With RPBE//r2SCAN+rVV10, we obtain for the reaction O-WF3(OH)2* + H2O → O-WF2(OH)3* + HF (co-reactant's ligand exchange; following O-H* + WF6 → O-WF5* + HF and then O-WF5* + H2O → O-WF4(OH)* + HF and then O-WF4(OH)* + H2O → O-WF3(OH)2* + HF; the grafted W is bonded to one O of the surface) on α-cristobalite SiO$_2$(101) with a single-silanol density of 4.9 nm⁻² (1.63 nm² cell) (remark: r2SCAN+rVV10 missed its lab check on barriers; a higher saddle may lie on the way) an E$_a$ (from the adsorbed state) of 1.14 eV, a barrier height measured from the separated reactants of 0.66 eV, a transition-state energy relative to the adsorbed products of 0.55 eV and an overall ΔE‡ including the desorption step (greatest rise from any state to any that follows it) of 1.14 eV.
With r2SCAN, we obtain for C on N's site next to a vacancy of N in β-Si3N4 (P63/m) (on the N site with 3 Si neighbours at a mean 1.73 Å and the N site with 3 Si neighbours at a mean 1.74 Å, net spin 0 μB at charge +2 and 1 μB at charge +1, in a metastable form at charge +1) (remark: one charge is never the lowest (negative U)) a configuration coordinate displacement ΔQ for the +2/+1 transition of 4.06 amu^½ Å and a maximum displacement of any atom between the q = +2 and q = +1 geometries of 0.53 angstrom.
Calculations on ZnO (P63mc) with Ce on 2.78% of the Zn sites (1.2×10²¹ cm⁻³) (periodic array of neutral dopants, at the undoped r2SCAN lattice, site symmetry m, no spin-orbit coupling) with r2SCAN (remark: not checked against measurements; another form is close in energy, and other methods may prefer it) yield a mean energy of the lowest majority-spin Ce f level in the conduction band (above the valence band edge) of 2.40 eV, a bottom of the lowest majority-spin Ce f level in the conduction band (above the valence band edge) of 2.25 eV, a top of the lowest majority-spin Ce f level in the conduction band (above the valence band edge) of 2.48 eV, a filling of the lowest majority-spin Ce f level in the conduction band of 90 % and a share on Ce of the lowest majority-spin Ce f level in the conduction band of 90 %.
Calculations on the F$_\text{O}$–P$_\text{Si}$ pair in Si$_2$N$_2$O (No. 36) (charge +1, spin 1/2, about C1 symmetry, nucleus: N with 1 P at 1.64 Å and 2 Si at 1.76 to 1.77 Å, 1.64 Å from the atom with the most spin) with PBEsol on HSE06 geometries yield an isotropic ¹⁴N hfcc of 14.8 MHz, a dipolar hyperfine coupling T of ¹⁴N (A∥ = A$_{iso}$ + 2T) of 5.40 MHz, a quadrupolar coupling constant C$_Q$ for nitrogen-14 of -2.52 MHz and an atomic spin population (Voronoi partitioning) of 0.100 electrons.